DFT results

Task: estimate the RPBE on r2SCAN geometries result for a primary C recoil in SiC (P63mc) (4H polytype, PKA on one of the inequivalent sites with 4 Si nearest neighbors, 192-atom supercell at 0 K, recoil away from a bonded neighbor about 3° off that bond axis, 68° from the closest bond direction, 112° from the c axis, impact parameter 1.6 Å with the Si atom 3.2 Å ahead, single trajectory at a PKA energy of 22.6 eV) (remark: not checked against measurements).
Answer: stored energy of the relaxed damage 11.10 eV

Q: What does r2SCAN+rVV10 give for the band of the bend of OH bonded to Si (mixed with the Si-O stretch of OH bonded to Si; bend of OH bonded to Hf and Si; the higher in wavenumber of 2 such; one mode per cell) at the reacting site after the step Hf-O-H* + AlMe3 → Hf-O-AlMe2* + CH4 (earlier: HfCl4 binds at O-H and loses Cl as HCl, then H2O replaces the grafted group's Cl with OH, releasing HCl (three times)) on α-cristobalite SiO2(101) surface with 4.9 single silanol groups per nm² (in-plane cell area of 1.6 nm²) (remark: such values missed their lab check in r2SCAN+rVV10; the product may have lower forms)?
A: The harmonic vibrational frequency is 1015 cm-1.

Task: estimate the r2SCAN result for an O atom (bonded to 2 In and 2 Zn; 3.45 Å from the defect) at interstitial H (charge +1; as a hydroxyl; nearest metals Zn at 2.2 Å, In at 2.5 Å, In at 2.7 Å, Zn at 2.8 Å and Zn at 2.9 Å) in amorphous In-Zn oxide (In:Zn = 1:2) (remark: not checked against measurements; a learned potential made the glass; without the cell's charged background, about 0.2 eV higher per unit of positive charge; with the core hole its sign may differ).
Answer: O 1s binding energy shift without final-state effects, relative to the O average in the defect-free film -0.04 eV and O 1s binding energy shift in the initial-state approximation, relative to the same atom without the defect -0.04 eV

Q: What does transition-state theory on RPBE//r2SCAN+rVV10 give for the reaction SnH2* → Sn* + H2(g) (elimination from an adsorbed fragment; the group's H leaves with one of its own H atoms) bridging the two atoms of one dimer (Ge and Ge) on otherwise unpassivated Ge(001)-(2×1) (A = 2.56 nm² per surface cell) (remark: not checked against measurements; the surface rearranged as it relaxed)?
A: The log₁₀ of the first-order rate constant for crossing the barrier from the start of the path, in s⁻¹, at 300 °C is 6.6, the log₁₀ of the first-order rate constant for crossing the barrier from the start of the path, in s⁻¹, at 400 °C is 7.5 and the log₁₀ of the first-order rate constant for crossing the barrier from the start of the path, in s⁻¹, at 500 °C is 8.2.

Q: What does DD-PBE0 on HSE06 geometries give for the point defect Ag_Si in zincblende SiGe (an ordered alloy, charge -2, spin 1/2, about C1 symmetry, nucleus: Si with 4 Ge at 2.39 to 2.41 Å, 2.39 Å from the atom with the most spin) (remark: the isotropic part lacks core polarization)?
A: The A_iso(²⁹Si) is -10.9 MHz and the b(²⁹Si) (A∥ = a + 2b) is -3.07 MHz.

Q: What does optB86b-vdW on r2SCAN geometries give for Ir solute in RhSi (Pnma) (element-rich limits at μ_i = μ_i(pure element) or where a vacancy formation energy reaches zero, other compounds neglected) (remark: the same calculation in r2SCAN missed its lab check)?
A: The equilibrium activation energy for diffusion by the Rh vacancy mechanism, relative to its most stable site (Rh-rich limit) is 5.45 eV and the Si-rich equilibrium activation enthalpy of diffusion via V_Rh, with its most stable site as the zero of energy is 3.88 eV.

Task: estimate the r2SCAN result for Ag substituting for Al at the (112)[1-10] symmetric tilt grain boundary in θ-CuAl2 (1.21 solute atoms per nm²) (remark: not checked against measurements; may include another fault beside the boundary; a lower structure may exist).
Answer: segregation energy at the most favorable site relative to the corresponding bulk CuAl2 site, negative if segregating -0.56 eV

Q: What does HSE06 on r2SCAN geometries give for a Zn atom (neighbours O at 1.89, 2.04 and 2.08 Å; H at 1.64 Å; nearest metal In at 2.79 Å; 1.64 Å from the defect) at interstitial H (charge -1; as H on metal; nearest metals Zn at 1.6 Å, In at 2.1 Å, In at 2.6 Å, In at 3.0 Å and In at 3.4 Å) in amorphous In-Ga-Zn oxide (In:Ga:Zn = 2:1:2) (remark: such values missed their lab check; a learned potential made the glass; usually not the lowest form at this charge)?
A: The ⁶⁷Zn quadrupole coupling constant (C_Q) is -22.1 MHz and the asymmetry parameter η of the electric field gradient tensor is 0.48.

Task: estimate the r2SCAN result for an O atom (bonded to 4 Zn; 3.90 Å from the defect) at interstitial H (charge +1; as a hydroxyl; nearest metals Zn at 2.3 Å, Zn at 2.4 Å, Zn at 2.5 Å, Zn at 2.5 Å and Zn at 2.8 Å) in amorphous ternary oxide containing indium and zinc in a mole ratio of 1 to 5 (remark: such values missed their lab check; a learned potential made the glass).
Answer: ¹⁷O C_Q -2.16 MHz and asymmetry parameter η of the electric field gradient tensor 0.80

Q: What does transition-state theory on HSE06-D3(BJ)//r2SCAN+rVV10 give for the reaction O-Ti(OEt)3* + H2O → O-Ti(OH)(OEt)2* + EtOH (co-reactant's ligand exchange; following O-H* + Ti(OEt)4 → O-Ti(OEt)3* + EtOH; the grafted Ti is bonded to one O and one OH of the surface) on hydroxylated anatase TiO2(001) (4.7 terminal OH nm⁻²) (A = 1.28 nm² per surface cell) (remark: r2SCAN+rVV10 missed its lab check on barriers; the products lie above the transition state)?
A: The lg(k/s⁻¹), adsorbed state → TS, at 300 °C is 8.4 and the lg(k/s⁻¹), adsorbed state → TS, at 400 °C is 9.2.

Q: What does ωB97M-V//r2SCAN+rVV10 give for the ligand transfer Cl* + Hdmae → dmae* + HCl (dmae = 2-dimethylaminoethoxide), which hands dmae to a top Mg atom (originally bonded to 5 Cl) on (10-14) facet of MgCl2 (surface area of 1.56 nm² per cell) (remark: r2SCAN+rVV10 missed its lab check on barriers; a lower path may exist)?
A: The reaction barrier with respect to the adsorbed reactant is 1.49 eV, the transition-state energy relative to the separated reactants is -0.13 eV and the reverse reaction barrier with the products still adsorbed is 0.64 eV.

Q: What does r2SCAN+rVV10 give for one H atom on free-standing graphene with a 21.8° tilt boundary of pentagons and heptagons (saddle-point configuration for penetration) (remark: bonds of the sheet break open)?
A: The perpendicular distance to the sheet mid-plane is 0.03 Å, the Bader charge q on the H atom is 0.13 e, the local magnetic moment of H (PAW sphere) is 0.02 μ_B, the closest H···C contact distance between guest and sheet is 1.13 Å, the maximum atomic displacement Δr_max within the membrane is 1.13 Å and the membrane deformation energy is 4.12 eV.

Task: estimate the r2SCAN on r2SCAN+rVV10 geometries result for an N atom (bonded to 2 C and Hf) of intact adsorbed Hf(NMe2)4 on bare hexagonal La2O3(0001) (coverage 0.83 per nm²).
Answer: net Bader charge of the nitrogen atom in the ground state -1.27 e

Q: What does HSE06 give for the Si_Zr-Si_Zr associate in monoclinic ZrO2 (charge +1, spin 1/2, about C1 symmetry, nucleus: O with 1 Si at 1.65 Å and 2 Zr at 2.18 to 2.72 Å, 2.13 Å from the atom with the most spin)?
A: The ¹⁷O principal hyperfine coupling constant (smallest in magnitude) is -14.1 MHz, the intermediate-magnitude principal value of the ¹⁷O hyperfine tensor is -15.3 MHz, the largest-magnitude principal value of the ¹⁷O hyperfine tensor is -188 MHz and the core contribution to the ¹⁷O Fermi contact term is 48.8 MHz.

Task: estimate the rev-vdW-DF2 result for Sc-substituted Nb(110) (one host atom replaced in the top layer).
Answer: height of Sc relative to the top atomic plane of the clean surface 0.33 Å, off-centre displacement of the scandium atom 0.33 Å, d_min(Sc–Nb) 2.99 Å, Bader charge of the scandium atom 1.02 e and maximum host-atom displacement Δr_max 0.13 Å

Q: What does TASK on r2SCAN geometries give for the P63mc phase of ZnO incorporating 1.2×10²¹ V atoms per cm³ in place of 2.78% of its Zn atoms (periodically repeated neutral dopants, lattice constants fixed at the undoped r2SCAN values, no SOC) (remark: not checked against measurements)?
A: The mean energy of the minority-spin V d level in the conduction band relative to the VBM is 5.34 eV, the onset of the minority-spin V d-derived conduction-band states above the VBM is 4.93 eV, the minority-spin V d CB-resonance top, E − E_VBM is 5.62 eV, the fractional occupation of the conduction-band V d level in the minority spin channel is 0.0 % and the share on V of the minority-spin V d level in the conduction band is 71 %.

Q: What does r2SCAN give for Ta on Hf's site next to a vacancy of Hf in HfZrO4 (Pc) (polar orthorhombic phase, Hf and Zr in alternate (001) planes, charge -1)?
A: The ⟨q_Bader⟩ over 2 O atoms at 1.4 Å from the defect centre is -1.24 e, the Bader charge of one O atom 2.5 Å from the defect center is -0.77 e, the Bader charge of one O atom 2.7 Å from the defect center is -1.31 e, the Bader charge of one O atom 2.9 Å from the defect center is -1.32 e, the O QTAIM charge (single atom, 3.0 Å from the defect centre, lower-valued of 2 site types there) is -1.28 e and the partial charge q from Bader analysis of one O atom 3.0 Å away from the defect center, the higher in signed value of 2 types there is -0.63 e.

Q: What does DD-PBE0 on HSE06 geometries give for the S_P-V_P associate in zincblende InP (F-43m) (charge +1, spin 1/2, about C1 symmetry, nucleus: In with 4 P at 2.55 to 2.56 Å, 4.23 Å from the atom with the most spin) (remark: this charge is never the stable one; the isotropic part lacks core polarization)?
A: The Fermi contact hyperfine parameter a of ¹¹⁵In is 124 MHz and the b(¹¹⁵In) (A∥ = a + 2b) is 6.85 MHz.

Task: estimate the PBEsol ΔSCF on r2SCAN+rVV10 geometries result for an O atom (in C9H21O3Ti; bonded to C and Ti; accepting an H bond from O; one of 3 alike) of the adsorbed product of the step O-H* + Ti(OiPr)4 → O-Ti(OiPr)3* + iPrOH on am-Ta2O5 with a surface OH concentration of 4.7 per nm² (adsorbed at a surface density of 0.79 × 10¹⁴ per cm²) (remark: its lab check passed, but had no case like this; one small patch, and a learned potential made the glass; the surface is metastable, as it has a lower form; the product may have lower forms).
Answer: O 1s BE (vs. E_vac of the adsorbate-free surface, one-point calibration to experiment) 535.87 eV and ΔBE(O 1s) vs. the substrate peak 0.53 eV

Q: What does harmonic transition-state theory on r2SCAN+rVV10//rev-vdW-DF2 give for the bond scission of adsorbed CH3NC(CH3)NCH2 that gives CH3NC(CH3)NCH* and H* on copper (111) (remark: the same calculation in rev-vdW-DF2 missed its lab check on barriers)?
A: The log₁₀ of the forward rate constant k_f (s⁻¹) at 200 °C is 2.9, the log₁₀ of the forward rate constant k_f (s⁻¹) at 300 °C is 4.8, the log₁₀ of the forward rate constant k_f (s⁻¹) at 400 °C is 6.1, the log10 of the backward rate constant in site⁻¹ s⁻¹ at 300 °C and unit coverages is 7.3 and the common logarithm of the reaction probability per molecule striking the surface from the gas at 300 °C is 0.0.

Q: What does harmonic transition-state theory on optB88-vdW//rev-vdW-DF2 give for the reaction SiBrI3* → SiI3* + Br* on Si-terminated Mo5Si3(110) (remark: the same calculation in rev-vdW-DF2 missed its lab check on barriers)?
A: The log₁₀ of the forward rate constant k_f (s⁻¹) at 200 °C is 8.5, the log₁₀ of the forward rate constant k_f (s⁻¹) at 300 °C is 9.2, the log₁₀ of the forward rate constant k_f (s⁻¹) at 400 °C is 9.7, the log10 of the backward rate constant in site⁻¹ s⁻¹ at 300 °C and unit coverages is 5.2 and the common logarithm of the reaction probability per molecule striking the surface from the gas at 300 °C is 0.0.

Task: estimate the HSE06 result for the F_O-Ga_Al associate in α-Al2O3 (lowest-energy structure taken separately for each charge) (remark: not checked against measurements).
Answer: min eig(P_ij), elastic dipole tensor, q = +1, E_F − E_VBM = 0 (positive for expansion) 2.5 eV, elastic dipole tensor, middle principal component, q = +1, E_F at VBM, positive if the defect expands the lattice 6.5 eV and largest principal elastic dipole component, q = +1, Fermi level referenced to and set at the VBM (positive sign for lattice dilation) 12.0 eV

Q: What does RPBE//rev-vdW-DF2 give for the reaction CH3OH* → CH3O* + H* on Mo(110) precovered with 1.1 PhMe per nm² (1.75 nm² cell) (remark: any barrier to entering the layer is left out)?
A: The apparent activation energy relative to the gas-phase reactant is 0.25 eV.

Q: What does ωB97X-D3(BJ) give for the transition state of the gas-phase protolysis Ru(C2H5)Cp(CO)2 + H2O2 → Ru(OOH)Cp(CO)2 + C2H6 (2-step reaction in the singlet state, step 2)?
A: The hydrogen–carbon distance for the bond that the reaction forms is 1.10 Å and the bond order (Mayer) of the H–C bond formed on going from reactants to products is 0.98.

Task: estimate the PBE0-D3(BJ)//ωB97X-D3(BJ) result for the product complex of the gas-phase ligand exchange Ti(CH3)2Cl2 + Al(CH3)3 → Ti(CH3)3Cl + Al(CH3)2Cl (singlet) (remark: not checked against measurements).
Answer: 298 K enthalpy referenced to the isolated reactants -55.5 kJ mol⁻¹

Q: What does r2SCAN+rVV10 give for Nb on W's site beside C on S's site in free-standing monolayer 2H-WS2?
A: The charge state with the lowest formation energy at midgap E_F is -1 e.

Q: What does r2SCAN give for the Al_Ga-V_Ga associate in wurtzite GaN (total spin moment of 3 μB in the 0 charge state and 2 μB in the -1 charge state) (remark: the spin is unsure; this method missed its lab check)?
A: The (0/-) CTL above the VBM is 0.95 eV and the (0/-) CTL below the CBM is 1.41 eV.

Task: estimate the r2SCAN+rVV10//rev-vdW-DF2 result for the reaction Ti(N(CH3)2)3Cp(g) + 5/2 SiH2Cl2(g) → TiSi2(s) + CpH(g) + 3 CH3NCH2(g) + 1/2 SiCl2(g) + 3/2 H2(g) + 4 HCl(g) (remark: this method missed its lab check, putting depositions too far uphill).
Answer: electronic energy of reaction 8.73 eV, reaction Gibbs energy at 200 °C with all gaseous species at partial pressures of 1 bar 3.79 eV, reaction Gibbs energy at 300 °C with all gaseous species at partial pressures of 1 bar 2.89 eV and reaction Gibbs energy at 400 °C with all gaseous species at partial pressures of 1 bar 1.98 eV

Q: What does r2SCAN+rVV10 give for the reaction Hf-O + NH3 → Hf-NH2 + H-O of one molecule with one Hf-O bond in amorphous HfAl2O5 (at one 3.89 Å bond picked for a low transition state, with the attacked Hf bonded to 6 O, and the leaving O to 1 Al and 2 Hf at angles of 64°, 67° and 134° to the bond, in the product) (remark: a learned potential made the glass; other bonds change too; the attacked bond doesn't fully break)?
A: The Hf–O distance (attacked atom to leaving atom) is 4.03 Å, the Hf···N separation of the attacked centre and the guest molecule's N is 2.21 Å, the N(molecule)–H(transferred) distance is 3.45 Å and the leaving O–transferred H separation is 0.99 Å.

Task: estimate the HSE06 on r2SCAN geometries result for a Zn atom (bonded to 5 O; 2.67 Å from the defect) at interstitial H (charge -1; as H on metal; nearest metals In at 1.9 Å, In at 2.0 Å, Zn at 2.7 Å, In at 2.9 Å and In at 3.5 Å) in amorphous ternary oxide containing indium and zinc in a mole ratio of 5 to 1 (remark: such values missed their lab check; a learned potential made the glass; usually not the lowest form at this charge; includes a lasting rearrangement of the glass).
Answer: ⁶⁷Zn quadrupole coupling constant (C_Q) -18.3 MHz

Q: What does rev-vdW-DF2 give for the reaction CH3OH* + F* → CH3O* + HF* on Rh(111) precovered with 9.9 F per nm² (in-plane cell area 1.01 nm²) (remark: this method missed its lab check on clean surfaces' barriers; an adsorbed state may be short-lived)?
A: The reverse activation energy relative to the separately adsorbed products is 1.25 eV.

Q: What does RPBE//rev-vdW-DF2 give for cyclo[C(CC)CCHCHCH]* → cyclo[C(CC)CCCHCH]* + H* on Al/Ru-terminated RuAl(110)?
A: The E_a from the adsorbed reactant is 1.09 eV.